Computed values

In experiments on GaTe (C2/m), the formation enthalpy is -78.8 kJ/mol (298 K, calorimetry). In experiments on GaTe (monoclinic, C2/m), the density is 5.44 g/cm³. With r2SCAN+rVV10, we obtain for hexagonal GaTe [P63/mmc] an energy above the convex hull of 0.0 meV per atom, an energy of cohesion of 3.18 eV per atom, a theoretical density of 5.38 g/cm³ and a formation energy E_f calculated with spin–orbit coupling (SOC) of -0.405 eV per atom. Calculations on the (110) surface plane of sphene (CaTiSiO5) [C2/c] (top layer O, then CaSiO, from the bulk band edges) with HSE yield an electron affinity (EA) of 4.1 eV. Calculations on a vacant Li site in Li8PbO6 [R-3] (18f site at (0.02, 0.37, 0.88)) with r2SCAN with HSE06 band edges (remark: further charges may be stable) yield a 300 K emission peak width (FWHM) for capture of a CBM electron by the 0 charge state of 0.70 eV. Calculations on a CoC4N2H4Cl2(021) slab [Cmmm] (top layer 2 H, then C2Cl) with r2SCAN+rVV10 yield a magnetic moment within the atomic spheres of the uppermost Co atoms of 2.51 μ_B.